Simulation summary

Au₂Ca₂In [P4/mbm] was studied in DFT (r2SCAN), where its Drude plasma frequency equals 4.79 eV, its RMS Fermi velocity equals 6.30 ×10⁵ m/s, its λ × ρ_0 equals 14.6 ×10⁻¹⁶ Ω m², its lowest free-carrier plasma energy equals 4.76 eV, its plasma frequency along the direction where it is highest equals 4.85 eV and its ρλ product along the best axis equals 14.3 ×10⁻¹⁶ Ω m².

Y6Sb2PTe3 [C2/m] was studied in r2SCAN+rVV10, where its Drude plasma frequency equals 2.60 eV, its RMS Fermi velocity equals 4.81 ×10⁵ m/s, its λ × ρ_0 equals 37.1 ×10⁻¹⁶ Ω m², its lowest free-carrier plasma energy equals 2.23 eV, its plasma frequency along the direction where it is highest equals 3.16 eV and its ρλ product along the best axis equals 24.9 ×10⁻¹⁶ Ω m².

GeNbTe₄ [Cmc2₁] was studied in r2SCAN+rVV10, where its Drude plasma frequency equals 1.96 eV, its RMS Fermi velocity equals 2.79 ×10⁵ m/s, its λ × ρ_0 equals 38.9 ×10⁻¹⁶ Ω m², its lowest free-carrier plasma energy equals 1.56 eV, its plasma frequency along the direction where it is highest equals 2.41 eV and its ρλ product along the best axis equals 26.9 ×10⁻¹⁶ Ω m².

Within DFT (r2SCAN), ScY₃Zn [Cmcm] is found to have a Drude plasma frequency of 2.20 eV, an RMS Fermi velocity of 2.26 ×10⁵ m/s, a λ × ρ_0 of 25.5 ×10⁻¹⁶ Ω m², a lowest free-carrier plasma energy of 0.97 eV, a plasma frequency along the direction where it is highest of 2.60 eV and a ρλ product along the best axis of 17.1 ×10⁻¹⁶ Ω m².

Zr6PtIn2 [P-62m] was studied in DFT (r2SCAN), where its Drude plasma frequency equals 2.24 eV, its RMS Fermi velocity equals 2.21 ×10⁵ m/s, its λ × ρ_0 equals 24.0 ×10⁻¹⁶ Ω m², its lowest free-carrier plasma energy equals 1.68 eV, its plasma frequency along the direction where it is highest equals 3.07 eV and its ρλ product along the best axis equals 14.9 ×10⁻¹⁶ Ω m².

CoGa₂Pt₉ [P4/mmm] was studied in DFT (r2SCAN), where its Drude plasma frequency equals 4.65 eV, its RMS Fermi velocity equals 4.08 ×10⁵ m/s, its λ × ρ_0 equals 10.1 ×10⁻¹⁶ Ω m², its lowest free-carrier plasma energy equals 3.96 eV, its plasma frequency along the direction where it is highest equals 4.95 eV and its ρλ product along the best axis equals 8.99 ×10⁻¹⁶ Ω m².

AlPdY₄ [F-43m] was studied in DFT (r2SCAN), where its Drude plasma frequency equals 1.60 eV, its RMS Fermi velocity equals 1.69 ×10⁵ m/s and its λ × ρ_0 equals 34.9 ×10⁻¹⁶ Ω m².

ZrMo [P4/nmm] was studied in DFT (r2SCAN), where its Drude plasma frequency equals 5.23 eV, its RMS Fermi velocity equals 4.76 ×10⁵ m/s, its λ × ρ_0 equals 9.09 ×10⁻¹⁶ Ω m², its lowest free-carrier plasma energy equals 4.36 eV, its plasma frequency along the direction where it is highest equals 5.62 eV and its ρλ product along the best axis equals 7.77 ×10⁻¹⁶ Ω m².

FeLa₂Mg₄Pt [Amm2] was studied in DFT (r2SCAN), where its Drude plasma frequency equals 2.64 eV, its RMS Fermi velocity equals 3.55 ×10⁵ m/s, its λ × ρ_0 equals 28.0 ×10⁻¹⁶ Ω m², its lowest free-carrier plasma energy equals 1.97 eV, its plasma frequency along the direction where it is highest equals 3.32 eV and its ρλ product along the best axis equals 19.3 ×10⁻¹⁶ Ω m².

Within r2SCAN+rVV10, CeK₃Se₆Sn₂ [C2/m] is found to have a Drude plasma frequency of 1.44 eV, an RMS Fermi velocity of 1.95 ×10⁵ m/s, a λ × ρ_0 of 49.0 ×10⁻¹⁶ Ω m², a lowest free-carrier plasma energy of 0.14 eV, a plasma frequency along the direction where it is highest of 1.77 eV and a ρλ product along the best axis of 32.4 ×10⁻¹⁶ Ω m².

Al₃C₃Gd [P6₃/mmc] was studied in DFT (r2SCAN), where its Drude plasma frequency equals 0.84 eV, its RMS Fermi velocity equals 3.98 ×10⁵ m/s, its λ × ρ_0 equals 292 ×10⁻¹⁶ Ω m², its lowest free-carrier plasma energy equals 0.81 eV, its plasma frequency along the direction where it is highest equals 0.89 eV and its ρλ product along the best axis equals 266 ×10⁻¹⁶ Ω m².

Within DFT (r2SCAN), Ba₃Pt₂Sn₇ [Cmmm] is found to have a Drude plasma frequency of 3.69 eV, an RMS Fermi velocity of 5.22 ×10⁵ m/s, a λ × ρ_0 of 20.2 ×10⁻¹⁶ Ω m², a lowest free-carrier plasma energy of 2.60 eV, a plasma frequency along the direction where it is highest of 4.17 eV and a ρλ product along the best axis of 16.2 ×10⁻¹⁶ Ω m².

Within DFT (r2SCAN), Ge₃Mg₂Rh₂ [C2/m] is found to have a Drude plasma frequency of 4.79 eV, an RMS Fermi velocity of 6.94 ×10⁵ m/s, a λ × ρ_0 of 16.3 ×10⁻¹⁶ Ω m², a lowest free-carrier plasma energy of 4.16 eV, a plasma frequency along the direction where it is highest of 5.42 eV and a ρλ product along the best axis of 13.2 ×10⁻¹⁶ Ω m².

Within r2SCAN+rVV10, Ir₂NbTe₆ [C2/m] is found to have a Drude plasma frequency of 2.79 eV, an RMS Fermi velocity of 4.00 ×10⁵ m/s, a λ × ρ_0 of 27.3 ×10⁻¹⁶ Ω m², a lowest free-carrier plasma energy of 2.06 eV, a plasma frequency along the direction where it is highest of 3.70 eV and a ρλ product along the best axis of 16.6 ×10⁻¹⁶ Ω m².

Within DFT (r2SCAN), AgGa₂Y₆ [Immm] is found to have a Drude plasma frequency of 1.28 eV, an RMS Fermi velocity of 1.75 ×10⁵ m/s, a λ × ρ_0 of 59.0 ×10⁻¹⁶ Ω m², a lowest free-carrier plasma energy of 1.01 eV, a plasma frequency along the direction where it is highest of 1.67 eV and a ρλ product along the best axis of 40.7 ×10⁻¹⁶ Ω m².

CuLa₂Pt₃Sb₄ [P-4m2] was studied in DFT (r2SCAN), where its Drude plasma frequency equals 3.43 eV, its RMS Fermi velocity equals 5.91 ×10⁵ m/s, its λ × ρ_0 equals 26.2 ×10⁻¹⁶ Ω m², its lowest free-carrier plasma energy equals 2.56 eV, its plasma frequency along the direction where it is highest equals 3.79 eV and its ρλ product along the best axis equals 21.8 ×10⁻¹⁶ Ω m².